- orthorhombic BaIn2Te2Se2 (space group Cccm): r2SCAN+rVV10 ΔE_f -1.1 eV/atom
- monoclinic Li2Cu2NpSe4 (space group C2/m): DFT-r2SCAN ΔE_f -1.1 eV/atom
- monoclinic Fe4NiPt3 (space group C2/m): DFT-r2SCAN ΔE_f -0.3 eV/atom
- Tb2NpN4 (space group Pbam): DFT-r2SCAN ΔE_f -1.7 eV/atom
- Sr4TiN4 (space group P-1): DFT-r2SCAN ΔE_f -1.1 eV/atom
- monoclinic SrGe2F6 (space group C2/c): DFT-r2SCAN ΔE_f -2.9 eV/atom
- rhombohedral Ca3Pd8Pt (space group R-3m): DFT-r2SCAN ΔE_f -0.6 eV/atom
- monoclinic InTiF4 (space group C2/c): r2SCAN+U ΔE_f -3.1 eV/atom
- Fe6O7F5 (space group C2): r2SCAN+U ΔE_f -2.0 eV/atom
- triclinic HgC2NH2I2 (space group P-1): r2SCAN+rVV10 ΔE_f -0.1 eV/atom
- monoclinic C4H16ClN8NpO6 (space group C2/c): r2SCAN+rVV10 ΔE_f -0.9 eV/atom
- tetragonal SrMg9Zn2 (space group I41/amd): DFT-r2SCAN ΔE_f -0.1 eV/atom
- cubic MgNbRu2 (space group Fm-3m): DFT-r2SCAN ΔE_f -0.3 eV/atom
- orthorhombic FeNi5Al6 (space group Cmmm): DFT-r2SCAN ΔE_f -0.6 eV/atom
- monoclinic RhAu5 (space group Cm): DFT-r2SCAN ΔE_f 0.1 eV/atom
- orthorhombic InSe (space group Pnnm): r2SCAN+rVV10 ΔE_f -0.6 eV/atom [experiment: InSe (phase not stated): formation enthalpy = -118 kJ/mol (298.15 K)]
- orthorhombic TmPd2Ge (space group Pnma): DFT-r2SCAN ΔE_f -1.0 eV/atom
- triclinic NbON (space group P1): DFT-r2SCAN ΔE_f -2.0 eV/atom
- monoclinic In3SbS6 (space group P21/m): r2SCAN+rVV10 ΔE_f -0.6 eV/atom
- LaPtCl (space group R-3m): r2SCAN+rVV10 ΔE_f -1.9 eV/atom
- tetragonal Sc5AgZn4 (space group P4/mmm): DFT-r2SCAN ΔE_f -0.4 eV/atom
- cubic Cs2CuSbCl6: r2SCAN+rVV10 ΔE_f -1.6 eV/atom
- orthorhombic TlMgCl3 (space group Pnma): r2SCAN+rVV10 ΔE_f -1.9 eV/atom
- cubic Hf3Al3N (space group Fd-3m): DFT-r2SCAN ΔE_f -0.9 eV/atom